Computed values

crystal	space group	theory	result
PdZn2Ru	Cmmm, orthorhombic	vdW-DF-C09	density of electronic states g(E) within roughly 0.4 eV on either side of the Fermi level 0.811 states/eV per atom
TaTiCo4Al4	Cmmm	rev-vdW-DF2	density of electronic states g(E) within roughly 0.4 eV on either side of the Fermi level 0.879 states/eV per atom; spin polarization around the Fermi energy -37.12 %; max. atomic spin moment m_s 1.351 μB
Ag4Mg2LaSr5	I4/mmm, tetragonal	rMS-RPBEl	density of electronic states g(E) within roughly 0.4 eV on either side of the Fermi level 0.766 states/eV per atom
In4AuAgCa6	I4/mmm, tetragonal	DFT (PBEsol)	density of electronic states g(E) within roughly 0.4 eV on either side of the Fermi level 0.522 states/eV per atom
AgAu2CuCs4	Pmm2, orthorhombic	DFT (PBEsol)	density of electronic states g(E) within roughly 0.4 eV on either side of the Fermi level 0.287 states/eV per atom; G_H 5.96 GPa; isotropic Young's modulus in the Voigt–Reuss–Hill (VRH) scheme 15.49 GPa; maximum zone-centre vibrational frequency of the computational cell 209.1 cm-1; Cs4Au3Ag–Cs4Cu3Ag mixing energy (Pmm2 endmembers as reference) -15.02 meV per atom; Hill-averaged Poisson ratio 0.300
ordered Sn1.5Ge0.5C	Cm, monoclinic	BEEF-vdW	density of electronic states g(E) within roughly 0.4 eV on either side of the Fermi level 0.106 states/eV per atom
In3Hf	Fmmm, orthorhombic	r2SCAN meta-GGA	density of electronic states g(E) within roughly 0.4 eV on either side of the Fermi level 0.332 states/eV per atom; maximum zone-centre vibrational frequency of the computational cell 168.5 cm-1
Ge9Sn5	R3m, rhombohedral	r2SCAN meta-GGA	density of electronic states g(E) within roughly 0.4 eV on either side of the Fermi level 0.053 states/eV per atom